{"compound": "Ag2CdSnSeS3", "space_group": "Cm", "method": "r2SCAN+rVV10", "formation energy per atom [eV atom⁻¹]": -0.42}
{"compound": "Ti3Nb2Mo intermetallic", "space_group": "C2/m", "method": "DFT-r2SCAN", "formation energy per atom [eV atom⁻¹]": -0.02}